Calculated properties

formula; space group; case; theory; remark; Fermi contact hyperfine constant of ⁷⁵As [MHz]; axial hyperfine interaction parameter b for ⁷⁵As (where A∥ = a + 2b) [MHz]
zinc-blende GaAs; F-43m; O on As's site next to a vacancy of Ga, charge 0, spin 1, about Cs symmetry, nucleus: As with 4 Ga at 2.45 to 2.48 Å, 4.13 Å from the atom with the most spin, mean of 2 alike; DD-PBE0 on HSE06 geometries; the isotropic part lacks core polarization; 11.1; 7.29